Crystal, Symmetry, System, Functional, Remark, net magnetization [μB per atom]
MgCu2-type Rh2Ba, -, -, WC, doubtful, 0.00
TiNiSn (titanium nickel tin), F-43m, on the lattice of HfNiSn, WC, -, 0.00